Simulation summary

reaction SiH2Cl2* → SiH2Cl* + Cl* on Si-terminated MnP-type RhSi(011) (axes b < a < c) precovered with 8.8 Cl per nm², in-plane cell area 1.58 nm²; RPBE//rev-vdW-DF2 (remark: not checked against measurements; the layer rearranges into a higher form than its reference, and a lower one may exist; an adsorbed state may be short-lived); reaction energy at infinite separation of the adsorbed species: 1.66 eV
amorphous Al3O3N, reaction Al-N + NH3 → Al-NH2 + H-N of one molecule with one Al-N bond, at one 2.04 Å bond picked as typical, with the attacked Al bonded to 4 O and 1 N, and the leaving N to 4 Al at angles of 108°, 117° and 124° to the bond; r²SCAN+rVV10 (remark: this method missed its lab check on reaction energies; a learned potential made the glass; other bonds change too; the search is unsure in glasses with a metal; the molecule splits at another bond first); reaction energy relative to the gas-phase molecule and the pristine glass (negative = exothermic): 1.79 eV
splitting of CF3C(O)CC(CF3)O* into co-products CC(CF3)O* and CF3CO* on the (100) face of iridium; r²SCAN+rVV10//rev-vdW-DF2 (remark: not checked against measurements); reaction energy at infinite separation of the adsorbed species: -0.14 eV
the reaction Ru(dmpd)2* → Ru(CH3C(CH2)CC(CH2)CH3)(dmpd)* + H* on Ru(10-11), dmpd: 2,4-dimethylpentadienyl; optB88-vdW//rev-vdW-DF2 (remark: this method puts whole depositions too far uphill; close to its periodic image, so may depend on the cell's size); reaction energy at infinite separation of the adsorbed species: -3.28 eV
CHCHCHCHCH* dissociation to CHCHCCHCH* + H* at the (100) surface of rhodium; r²SCAN+rVV10//rev-vdW-DF2 (remark: not checked against measurements); reaction energy at infinite separation of the adsorbed species: -0.47 eV
amorphous Si3N4 with 4.3 NH2 and 4.3 NH per nm², etch step (*N)3Si(NH2) + HF(g) + NH3(g) → (*N)2SiF(NH2) + *NH + NH3(g) (HF breaking the Si-N back bond, with NH3 as the proton's relay), at the Si that starts bonded to N at 1.73, N at 1.73, N at 1.79 and N at 1.79 Å, whose 1.79 Å bond breaks, 1.16 nm² cell; rev-vdW-DF2//r²SCAN+rVV10 (remark: not checked against measurements; one patch of a glass that a learned potential made; one site of one small amorphous model; the product has a lower form; the surface is metastable, as it has a lower form); reaction energy E_rxn (separated reactants to separated products, best of the sites sampled): -1.90 eV
the reaction CCCHCHCC* → CHCHCC* + C2* on Si/Ti-terminated Ti5Si3(0001); r²SCAN+rVV10//rev-vdW-DF2 (remark: not checked against measurements; run without spin, with rev-vdW-DF2's change with spin added; the program warned about an electronic state; an adsorbed atom has sunk below the surface); reaction energy at infinite separation of the adsorbed species: -2.09 eV
Al(N(CH3)2)(Cp)* → Al(N(CH3)2)* + (Cp)* at the Al-terminated Ni2Al3(10-11) surface; optB88-vdW//rev-vdW-DF2 (remark: this method puts whole depositions too far uphill); reaction energy at infinite separation of the adsorbed species: -0.25 eV
α-cristobalite SiO2(101) with a single-silanol surface concentration of 4.9 × 10¹⁴ cm⁻², reaction O-SiHCl2* + OH → O-SiCl2(OH)* + H (ligand's substitution by a radical; following O-H* + SiHCl3 → O-SiHCl2* + HCl; the grafted Si is bonded to one O of the surface), in-plane supercell area of 1.63 nm²; HSE06-D3(BJ)//r²SCAN+rVV10 (remark: not checked against measurements); ΔE from infinitely separated reactants to infinitely separated products: -1.90 eV
Ge(001)-(2×1):H, reaction CH3(g) + H* → CH4(g) (abstraction by a radical) at a surface Sn atom next to Ge, A = 2.56 nm² per surface cell; rev-vdW-DF2//r²SCAN+rVV10 (remark: not checked against measurements); reaction energy after desorption of the gaseous product, relative to the separated reactants: -2.06 eV; E(adsorbed products) − E(separated reactants), before desorption: -2.18 eV; product desorption energy: 0.12 eV
reaction of adsorbed SiH4 with adsorbed fluorine to form adsorbed SiH3 and adsorbed HF on Si/Ti-terminated C54-TiSi2(131), with cell axes ordered a < b < c; rev-vdW-DF2 (remark: not checked against measurements); reaction energy at infinite separation of the adsorbed species: 0.86 eV
the reaction HCOOH* → CHOH* + O* on Mo(321) precovered with 7.2 Cl per nm², 1.11 nm² cell; rev-vdW-DF2 (remark: not checked against measurements; the layer rearranges into a higher form than its reference, and a lower one may exist); reaction energy at infinite separation of the adsorbed species: -0.98 eV
La2Si2O7 (amorphous), reaction Si-O + CH3OH → Si-OCH3 + H-O of one molecule with one Si-O bond, at one 1.63 Å bond picked for a low transition state and for a low product, with the attacked Si bonded to 4 O, and the leaving O to 1 Si and 2 La at angles of 100° and 130° to the bond; PBE0-D3(BJ) on r²SCAN+rVV10 geometries (remark: the same calculation in r2SCAN+rVV10 missed its lab check on reaction energies; a learned potential made the glass; other bonds change too; the search is unsure in glasses with a metal; includes a lasting rearrangement of the glass); reaction energy relative to the gas-phase molecule and the pristine glass (negative = exothermic): -0.75 eV
CH3NCH2(ads) → CH3N(ads) + CH2(ads) on mixed-terminated (Co/Si) CoSi2(110); r²SCAN+rVV10//rev-vdW-DF2 (remark: not checked against measurements); reaction energy at infinite separation of the adsorbed species: -0.89 eV
clean InN(10-10), reaction Si2H6(g) → SiH3* + SiH3* (dissociative adsorption; SiH3 goes to the N atom and SiH3 to the In atom) at two bonded surface atoms (bare In and bare N), 1.61 nm² cell; RPBE//r²SCAN+rVV10 (remark: not checked against measurements); reaction energy from separated reactants to product: -2.00 eV
HfF2* → HfF* + F* on Hf/N-terminated HfN(100); RPBE//rev-vdW-DF2 (remark: this method puts whole depositions too far uphill); reaction energy at infinite separation of the adsorbed species: 0.53 eV
SiHCl3* dissociation to SiHCl2* and Cl* on the Ni/Si-terminated NiSi(111) surface at a preadsorbed Ni coverage of 7.8 nm⁻², in-plane cell area 1.16 nm²; r²SCAN+rVV10//rev-vdW-DF2 (remark: not checked against measurements; an adsorbed state may be short-lived; it may split as it lands); reaction energy at infinite separation of the adsorbed species: -1.19 eV
bare Co(0001), reaction AlHMe2 → AlMe2* + H* (dissociative adsorption), 0.84 nm² cell; r²SCAN+rVV10 (remark: not checked against measurements); reaction energy from separated reactants to product: -2.44 eV; best-site reaction energy, separated reactants to product (best of the sites found): -2.51 eV
amorphous Y2O3, reaction Y-O + H2 → Y-H + H-O of one molecule with one Y-O bond, mean over 2 typical bonds; r²SCAN+rVV10 (remark: this method missed its lab check on reaction energies; a learned potential made the glass; the search is unsure in glasses with a metal; many such bonds gave no path; at some sites the attacked bond doesn't fully break); reaction energy relative to the gas-phase molecule and the pristine glass (negative = exothermic): 0.92 eV
SiF2CH3* dissociation to SiFCH3* + F* over Si-terminated HfSi(210) (lattice constants b < c < a); r²SCAN+rVV10//rev-vdW-DF2 (remark: not checked against measurements); reaction energy at infinite separation of the adsorbed species: -0.12 eV
the reaction Al(CH3)2ClI* → Al(CH3)ClI* + CH3* on Al/Cu-terminated θ-CuAl2(101); r²SCAN+rVV10//rev-vdW-DF2 (remark: this method puts whole depositions too far uphill); reaction energy at infinite separation of the adsorbed species: -0.52 eV
the reaction CHNH2* → CNH2* + H* on Si-terminated Mo5Si3(110); RPBE//rev-vdW-DF2 (remark: not checked against measurements); reaction energy at infinite separation of the adsorbed species: -0.50 eV
surface reaction MoCl4* + SiI3* → MoCl3* + SiClI3* on an Mo/Si-terminated (110) slab of tetragonal MoSi2; r²SCAN+rVV10//rev-vdW-DF2 (remark: this method puts whole depositions too far uphill); reaction energy at infinite separation of the adsorbed species: 0.85 eV
acetylacetonate dissociation into CH3CCHC(CH3)O and O on the Al/Ru-terminated (110) surface of RuAl, acac: acetylacetonate; RPBE//rev-vdW-DF2 (remark: not checked against measurements); reaction energy at infinite separation of the adsorbed species: -0.45 eV